| Crystal | Case | Method | Remark | Result |
|---|---|---|---|---|
| periodic (101) heterostructure of rutile-structured TiO2 and GeO2 | bilayer period of 1 + 3 cation planes, zero-stress P21/c phase, directions indexed as in ideal rutile | PBEsol on r2SCAN+rVV10 geometries | not checked against measurements | mean Born effective charge of Ti along a 6.03 e; mean Born effective charge of Ti along b 6.26 e; mean Born effective charge of Ti along c 5.73 e; mean Born effective charge of Ge along a 4.22 e; mean Born effective charge of Ge along b 4.17 e; mean Born effective charge of Ge along c 4.89 e |
| perovskite-type CaTiO3 in which sodium replaces 2 of the calcium atoms and tantalum replaces 2 of the titanium atoms in 8 formula units | single quasirandom supercell with P1 symmetry at zero stress, pseudocubic axes a, b, c from shortest to longest | PBEsol on r2SCAN+rVV10 geometries | not checked against measurements | mean Born effective charge of Ti along a 6.87 e; mean Born effective charge of Ti along b 6.81 e; mean Born effective charge of Ti along c 6.45 e; mean Born effective charge of Ta along a 7.83 e; mean Born effective charge of Ta along b 7.78 e; mean Born effective charge of Ta along c 7.39 e |
| anatase TiO2 co-doped with 1 Ga and 1 Sb on Ti sites per 16 formula units | minimum-energy configuration among those sampled, fully optimized, Pm symmetry, axes as in undistorted anatase, ordered a ≤ b | PBEsol on r2SCAN+rVV10 geometries | not checked against measurements | mean Born effective charge of Ti along a 6.32 e; mean Born effective charge of Ti along b 6.28 e; mean Born effective charge of Ti along c 5.57 e; mean Born effective charge of Sb along a 5.75 e; mean Born effective charge of Sb along b 5.87 e; mean Born effective charge of Sb along c 5.09 e |
| Ruddlesden-Popper Sr4Ti3O10 with 4 Sr replaced by Ba per 2 formula units | lowest arrangement found, stress-free, space group Fmm2, the ideal Ruddlesden-Popper cell's axes a ≤ b | PBEsol on r2SCAN+rVV10 geometries | not checked against measurements | mean Born effective charge of Ti along a 6.84 e; mean Born effective charge of Ti along b 6.84 e; mean Born effective charge of Ti along c 6.03 e; mean Born effective charge of O along a -3.09 e; mean Born effective charge of O along b -3.09 e; mean Born effective charge of O along c -2.92 e |
| rock-salt MgO with 2 Ti in place of Mg and 4 Li in place of Mg in a 16 f.u. cell | lowest-energy config. found, stress = 0, SG C2/m, pseudocubic a ≤ b ≤ c | PBEsol on r2SCAN+rVV10 geometries | not checked against measurements | mean Born effective charge of Ti along a 4.37 e; mean Born effective charge of Ti along b 4.37 e; mean Born effective charge of Ti along c 4.50 e; mean Born effective charge of Mg along a 2.04 e; mean Born effective charge of Mg along b 2.04 e; mean Born effective charge of Mg along c 1.97 e |
| anatase TiO2 with 1 Zn for Ti and 2 interstitial H in 16 formula units | lowest arrangement found, stress-free, space group P1, the ideal anatase cell's axes a ≤ b | PBEsol on r2SCAN+rVV10 geometries | not checked against measurements | mean Born effective charge of Ti along a 6.37 e; mean Born effective charge of Ti along b 6.38 e; mean Born effective charge of Ti along c 5.45 e; mean Born effective charge of Zn along a 2.52 e; mean Born effective charge of Zn along b 2.54 e; mean Born effective charge of Zn along c 2.84 e |
| perovskite-type SrTiO3 in which calcium replaces 2 of the strontium atoms and hafnium replaces 2 of the titanium atoms in 8 formula units | single quasirandom supercell with P1 symmetry at zero stress, pseudocubic axes a, b, c from shortest to longest | PBEsol on r2SCAN+rVV10 geometries | not checked against measurements | mean Born effective charge of Ti along a 6.52 e; mean Born effective charge of Ti along b 6.52 e; mean Born effective charge of Ti along c 6.01 e; mean Born effective charge of Hf along a 6.44 e; mean Born effective charge of Hf along b 6.43 e; mean Born effective charge of Hf along c 5.71 e |